PBEsol, harmonic run on TaRuSb in F-43m, no. 216, element: Sb finished: single-axis r.m.s. vibration amplitude of antimony at 298 K calculated with the PBEsol functional = 0.062 Å
PBEsol, harmonic run on TaOsSb in F-43m, element: Sb finished: single-axis r.m.s. vibration amplitude of antimony at 298 K calculated with the PBEsol functional = 0.060 Å
PBEsol, harmonic run on Li3ScSb2 in P-3m1, no. 164, element: Sb finished: single-axis r.m.s. vibration amplitude of antimony at 298 K calculated with the PBEsol functional = 0.094 Å